With r²SCAN+rVV10, we obtain for MnTa2S4 (P-3m1) a net spin moment of 0.0 Bohr magnetons per atom.